First-principles data

Crystal; Space group; Theory; Shear modulus [GPa]; Young's modulus [GPa]
Pt2MnCr; P4/mmm; r2SCAN; 112; 280